Computed values

Compound	Method	Minimum adsorbate–surface P–Co distance [Å]	Minimum adsorbate–surface P–Si distance [Å]	P-H bond length of the adsorbed species [Å]
adsorbed PH2 on Co/Si-terminated CoSi2(110)	rev-vdW-DF2	2.19	2.27	1.42